Calculated properties

tetragonal CuAgZnSiTe4 (I-4) by r2SCAN+D4+SOC → energy of mixing from Cu2ZnSiTe4 and Ag2ZnSiTe4 in the I-42m structure 4.610 meV/atom